| crystal | space group | method | result |
|---|---|---|---|
| orthorhombic beryllium silicon nitride | Pna21 | DFT-r2SCAN | average Bader volume of Be 1.5 Å^3; average Bader volume of Si 3.1 Å^3; average Bader volume of N 14.4 Å^3 |
| rhombohedral Ti6CTe | R-3m | DFT-r2SCAN | average Bader volume of Ti 14.7 Å^3; average Bader volume of C 14.3 Å^3; average Bader volume of Te 28.6 Å^3 |
| NbVMn | Amm2 | DFT-r2SCAN | average Bader volume of Nb 16.3 Å^3; average Bader volume of V 12.7 Å^3; average Bader volume of Mn 14.7 Å^3 |
| AuSn5Se4 | I4/mmm | r2SCAN+rVV10 | average Bader volume of Au 27.7 Å^3; average Bader volume of Sn 22.7 Å^3; average Bader volume of Se 28.7 Å^3 |